Computed values

At the HSE06-D3(BJ)//r²SCAN+rVV10 level, the etch step (*O)SiF(CH3)2 + H2O(g) → *OH + SiF(CH3)2(OH)(g) (H2O breaking the last Si-O back bond) on hydroxylated (101) face of α-cristobalite (SiO2) bearing 4.9 Q³ silanols per nm² (1.63 nm² cell) (remark: r2SCAN+rVV10 missed its lab check on barriers) shows an activation energy from the adsorbed state of 1.60 eV, a transition state energy E_TS referenced to the free reactants of 0.96 eV and a ΔE‡_rev (adsorbed products → TS) of 1.27 eV.